Calculated properties

We ran DFT (PBE) on Ge2 Hf1 Nb1 O6 [P4/mmm] and found that its calculated bandgap energy is 0.00 eV.
When Al3 Ga2 In1 N6 [Cm] (under 4 GPa pressure) is calculated with HSE06@PBE, the calculated minimum direct energy gap is 3.268 eV.
When Al2 La1 O6 Y1 [Imm2] (+1% equibiaxial strain in (001)) is calculated with HSE06@PBE, the calculated minimum direct energy gap is 6.159 eV.
We ran DFT-LDA on Hf3 S6 Se2 Zr1 [Pm] (remark: doubtful: the gap is so narrow that the bands may be inverted) and found that its electron effective mass is 0.39 m0.
When Au1 Cd2 Cu1 Pb2 [F222] ([001] axis strained uniaxially by +3%) is calculated with DFT (PBE) (remark: doubtful), the average Poisson strain is -0.783 %.
When Cd1 Pb1 Se2 [P3m1] is calculated with r2SCAN meta-GGA, the enthalpy of formation is -0.58 eV atom⁻¹.
We ran DFT (PBE) on Ga3 Ge2 [P4/mbm] and found that its volume is 20.1 Å³ per atom.
When Al1 Ga1 O3 [R32] (-2.4% equibiaxial strain in (10-10)) is calculated with PBE+SOC, the total energy per atom referenced to zero strain is 14.03 meV/atom and the average in-plane stress (σ_xx + σ_yy)/2 (tensile > 0) is -10.22 GPa.
When Pb3 Sn1 Te4 [P4/mmm] (+2.4% equibiaxial strain in (001)) is calculated with DFT (PBE) (remark: doubtful), the total energy per atom referenced to zero strain is 12.95 meV/atom.
When C3 Ge3 Si2 [Pm] (+2.4% equibiaxial strain in (100)) is calculated with DFT (PBEsol), the longest center-to-vertex distance in the C coordination polyhedron is 2.063 Å and the strain perpendicular to the (100) plane is -1.958 %.
We ran DFT (PBE) on Ba2 Ge1 O5 Zn1 [Pmm2] and found that its volume is 16.0 Å³ per atom.
When Pb2ZrTiO6 (lead zirconate titanate 50/50) [Pmm2] (+1% (100) biaxial strain, out-of-plane dimension fixed) is calculated with MACE-MPA-0 (machine-learned potential) (remark: doubtful: it relaxed to a cell whose proportions differ from the given one's by over 8%), the total energy per atom referenced to zero strain is 1.552 meV/atom and the average in-plane stress (σ_xx + σ_yy)/2 (tensile > 0) is 1.635 GPa.